We ran GGA-PBEsol on Ba4CdSb3O12 (Im-3m) and found that its density is 6.96 g/cm³, its energy above competing phases is 1 meV/atom and its states at Fermi level is 0.06 per eV per atom. We ran r2SCAN+rVV10 on Cu3PSe2S2 (Pmn2_1) and found that its density is 4.99 g/cm³, its energy above competing phases is 19 meV/atom and its cohesive energy is 3.71 eV/atom. We ran r²SCAN on Ti5V4Fe15Si8 (F-43m) and found that its density is 6.87 g/cm³, its energy above competing phases is 92 meV/atom, its cohesive energy is 5.05 eV/atom and its states at Fermi level is 0.29 per eV per atom. We ran r2SCAN+U on LiCuO2 (I4_1/amd) and found that its density is 4.66 g/cm³ and its energy above competing phases is 32 meV/atom. We ran r2SCAN+rVV10 on KCuZnAs (R3m) and found that its density is 4.37 g/cm³, its energy above competing phases is 337 meV/atom, its cohesive energy is 2.56 eV/atom and its states at Fermi level is 0.33 per eV per atom. We ran r²SCAN on KBa2CaHf3TaO12 (P1) and found that its density is 7.56 g/cm³, its energy above competing phases is 25 meV/atom and its cohesive energy is 6.85 eV/atom. When In4Bi3 (Cmcm) is calculated with r2SCAN+rVV10, the density is 8.80 g/cm³, the energy above competing phases is 46 meV/atom, the cohesive energy is 2.59 eV/atom and the states at Fermi level is 0.46 per eV per atom. When NaOCN (R3m) is calculated with rev-vdW-DF2, the density is 1.91 g/cm³ and the energy above competing phases is 88 meV/atom. When it is measured, the density is 1.937 g/cm³ (F5_1 type). When CaHfSi2O7 (C2) is calculated with r²SCAN, the density is 4.74 g/cm³, the energy above competing phases is 1 meV/atom and the cohesive energy is 6.80 eV/atom. When SbOF (P2_12_12_1) is calculated with r2SCAN+D4, the density is 5.21 g/cm³ and the energy above competing phases is 27 meV/atom. When rock-salt PaC is calculated with r²SCAN, the density is 12.27 g/cm³, the energy above competing phases is -52 meV/atom, the cohesive energy is 7.57 eV/atom and the states at Fermi level is 0.77 per eV per atom. We ran r²SCAN on Li5Sc4NbRh4HgSn5 (I-4) and found that its density is 7.42 g/cm³, its energy above competing phases is -10 meV/atom and its cohesive energy is 4.16 eV/atom. When In2WN4 (Fd-3m) is calculated with r2SCAN+rVV10, the density is 8.74 g/cm³, the energy above competing phases is 86 meV/atom and the cohesive energy is 4.92 eV/atom. We ran r²SCAN on zinc-blende MgS and found that its density is 2.06 g/cm³, its energy above competing phases is 31 meV/atom and its cohesive energy is 3.98 eV/atom. Experimentally, MgS (Fm-3m) has a cohesive energy of 739 kJ/mol (heats of formation). Experimentally, MgS (cubic, Fm-3m) has a density of 2.68 g/cm³ (theoretical density). When Pd12P2H5 (Pmm2) is calculated with r²SCAN, the density is 9.79 g/cm³, the energy above competing phases is 44 meV/atom, the cohesive energy is 3.79 eV/atom and the states at Fermi level is 0.36 per eV per atom. We ran r2SCAN+rVV10 on CsTl3Mn2Sn2Te8 (P222) and found that its density is 6.55 g/cm³, its energy above competing phases is 15 meV/atom and its cohesive energy is 3.09 eV/atom. We ran GGA-PBEsol on SrScSi (P4/nmm) and found that its density is 3.38 g/cm³, its energy above competing phases is 99 meV/atom and its states at Fermi level is 1.12 per eV per atom. When Ni3InGe2 (P6/mmm) is calculated with r²SCAN, the density is 8.20 g/cm³, the energy above competing phases is -18 meV/atom, the cohesive energy is 4.29 eV/atom and the states at Fermi level is 0.27 per eV per atom. We ran r2SCAN+rVV10 on Li3P (Fm-3m) and found that its density is 1.66 g/cm³, its energy above competing phases is 33 meV/atom and its cohesive energy is 2.86 eV/atom. Experimentally, Li3P (hexagonal, P63/mmc) has a density of 1.43 g/cm³. When Ca5MnCl12 (C2/m) is calculated with r2SCAN+U+rVV10, the density is 2.36 g/cm³ and the energy above competing phases is 33 meV/atom. When Sc2ZrGeN (Cmcm) is calculated with r²SCAN, the density is 5.30 g/cm³, the cohesive energy is 5.79 eV/atom and the states at Fermi level is 0.621 per eV per atom. When SrPt2O4 (P4_2/mmc) is calculated with r²SCAN, the density is 8.60 g/cm³, the energy above competing phases is 135 meV/atom, the cohesive energy is 4.81 eV/atom and the states at Fermi level is 0.54 per eV per atom. We ran r2SCAN+U on Ba2CuWO6 (Cmc2_1) and found that its density is 7.29 g/cm³. When KBaCu (P-3m1) is calculated with r²SCAN, the density is 2.77 g/cm³, the energy above competing phases is 8 meV/atom, the cohesive energy is 2.28 eV/atom and the states at Fermi level is 0.72 per eV per atom.